WC run on Zn2CuAg [P4/mmm], +4.5% [110] uniaxial strain finished: density of states within about 0.2 eV of the Fermi energy = 0.255 states/eV per atom, mean Fermi velocity ⟨v_F⟩ = 12.61 10⁵ m/s
HSE06@PBE run on ordered W0.75Mo0.25O3 [I4mm], at 3 GPa finished: calculated bandgap energy = 2.01 eV
PBE run on vacancy-ordered double perovskite TiRb2Cl6 finished: calculated bandgap energy = 2.18 eV
LDA run on SbNbO4 [Cmmm], at 8 GPa (remark: without LO-TO splitting) finished: top zone-centre optical mode = 665 cm-1
HSE06@PBE run on InGaAlN3 [P3m1], +2.25% biaxial strain in the (0001) plane finished: calculated bandgap energy = 1.67 eV
rVV10 run on ordered Sn0.5Ge0.5S [Pmn21], at 2 GPa finished: min. optical phonon freq. at Γ (imag. as negative) = 45.76 cm-1
MACE-MPA-0 (machine-learned potential) run on Cu2Co3Ru [Pmmm] finished: formation energy per atom = 0.21 eV atom⁻¹
PBE run on HfLi8O6 [R-3] finished: min. optical phonon freq. at Γ (imag. as negative) = 189.7 cm-1, average ε_∞ = 3.332, zero-frequency electronic refractive index (directional average) = 1.825, Δn (n_e − n_o) = 0.026
r2SCANh run on CdBe3S3Se [R3m] finished: calculated bandgap energy = 1.76 eV
HSE06@PBE run on LaZnPO [P4/nmm], -0.5% biaxial strain in the (100) plane finished: calculated smallest direct gap = 1.428 eV [lab value: unstrained LaZnPO (P4/nmm): band gap 1.5 eV (approximate)]
PBEsol run on ordered Mg0.5Zn0.5Se [R-3m], +2% [0001] uniaxial strain finished: min. optical phonon freq. at Γ (imag. as negative) = 55.69 cm-1
r²SCAN run on Pb3ZrTi2O9 [Cmmm], at 5 GPa finished: first-shell Pb bond distance (max.) = 2.987 Å, relative change in volume ΔV/V_0 = -2.728 %